Calculated properties

Within HISS, N_O near the SiO2/Al0.25Ga0.75N polar-face interfaces (depth 2.1 Å in a-SiO2 from interface 2 (N-face Al0.25Ga0.75N (000-1) against SiO2), site coordinated by 1 Ga and 1 Si) (remark: one site in one model; shallow levels aren't counted) is found to have a stable charge with the Fermi level at the VBM of Al0.25Ga0.75N of 2 e and a stable charge with the Fermi level at the CBM of Al0.25Ga0.75N of -1 e.

Within transition-state theory on r2SCAN+rVV10, the reaction O-AlMe(OiPr)* + N2O → O-Al(OMe)(OiPr)* + N2 (oxidant's insertion; following O-H* + AlMe2(OiPr) → O-AlMe(OiPr)* + CH4; the grafted Al is bonded to one O and one OH of the surface) on (101) surface of α-cristobalite SiO2 with 4.9 Q³ silanols per nm² (1.63 nm² surface cell) (remark: not checked against measurements) is found to have a log10 of the rate of crossing the barrier in s⁻¹ (from the gas at 1 Torr, per free site, 100 °C) of -16.9, a log10 of the rate of crossing the barrier in s⁻¹ (from the gas at 1 Torr, per free site, 200 °C) of -12.8, a log10 of the rate of crossing the barrier in s⁻¹ (from the gas at 1 Torr, per free site, 300 °C) of -10.1, a log10 of the rate of crossing the barrier in s⁻¹ (from the gas at 1 Torr, per free site, 400 °C) of -8.1, a log10 of the rate constant of crossing the barrier in s⁻¹ (from the adsorbed state, 100 °C) of -10.7 and a log10 of the rate constant of crossing the barrier in s⁻¹ (from the adsorbed state, 200 °C) of -5.9.

Hf(N(CH3)2)(NH2)Cp adsorbed on Hf/N-terminated HfN(100) was studied in rev-vdW-DF2, where its net Bader charge on the adsorbate equals -0.38 e, its work function change on adsorption (one adsorbate per 1.54 nm²) equals -0.15 eV and its highest harmonic wavenumber of the adsorbate equals 3405 cm-1.

Within HSE06 on r2SCAN+rVV10 geometries, the polar Pca2₁ phase of HfO2 with 6.25 cat.% Ba and 12.5 cat.% Ta (stress-free, single Hf26Ta4Ba2O64 special quasirandom structure, collective polarization reversal through the nonpolar tetragonal intermediate) (remark: the tetragonal structure is no minimum here, so the path may pass by others) is found to have a calculated band gap (at the transition state) of 4.88 eV.

An In atom (bonded to 5 O at 2.02 to 2.61 Å) in amorphous In-Ga-Zn oxide (In:Ga:Zn = 1:1:2) (defect-free, quenched sample 8) was studied in HSE06 on r2SCAN geometries (remark: such values missed their lab check, which had only other elements; a learned potential made the glass), where its quadrupole coupling C_Q of ¹¹⁵In equals -326 MHz.

An O atom (neighbours Zn at 1.96 Å (which has 4 O), Zn at 1.98 Å (4 O), Zn at 2.02 Å (4 O), Zn at 2.09 Å (5 O)) in amorphous GaZnO_x (Ga/Zn = 1/1) (sample 2, generated by quenching, no defect introduced, smeared by 1 eV, energy axis anchored to the peak position measured for ZnO) was studied in r2SCAN with a full core hole (remark: not checked against measurements; a learned potential made the glass), where its peak cross-section of the O K-edge absorption (1st of 2 peaks) equals 0.98 Mb and its peak cross-section of the O K-edge absorption (2nd of 2 peaks) equals 1.18 Mb.

Within B3LYP-D4/C-PCM, the transition state in the aqueous oxidation of the Ge-H bond of GeH2(SiH3)-H (a cluster model of SiGe) by H2O2 with F⁻ (3 further explicit waters, etchant at 1 mol/L, its parts already together, one-step oxidation; at this point: Ge-O forms, H-O forms, Ge-H breaks, O-O breaks and H transfer) is found to have a Ge-H distance (bond to the leaving group) of 1.670 Å, a magnitude of the imaginary frequency of 832 cm-1, a Ge-O distance (forming bond) of 2.902 Å and an angle between the forming bond and the bond to the leaving group of 11 degrees.

Within binary-encounter-Bethe (BEB) theory on G0W0 levels//ωB97X-D3(BJ), gaseous Lu(OH)2 (name: dihydroxolutetium) (remark: not checked against measurements) is found to have an electron-impact ionization rate coefficient (Maxwellian electrons, kT = 2 eV) of 1.1e-15 m³/s, an electron-impact ionization rate coefficient (Maxwellian electrons, kT = 3 eV) of 4.7e-15 m³/s, an electron-impact ionization rate coefficient (Maxwellian electrons, kT = 5 eV) of 1.9e-14 m³/s and an electron-impact ionization rate coefficient (Maxwellian electrons, kT = 10 eV) of 7.2e-14 m³/s.